ZnBeTe2 (zinc beryllium telluride) (P-4m2) was studied in the RPA on a reaction (on r²SCAN's orbitals), where its RPA energy change for loss of Te as the solid element equals 1.03 eV per Te atom.
Within the RPA on a reaction (on r²SCAN's orbitals), SnGeTe2 (R-3m) (reaction: release_Te) is found to have a RPA energy change for loss of Te as the solid element of -0.11 eV per Te atom.
CsLaTe2 (cesium lanthanum telluride) (R-3m) was studied in the RPA on a reaction (on r²SCAN's orbitals), where its RPA energy change for loss of Te as the solid element equals 2.94 eV per Te atom.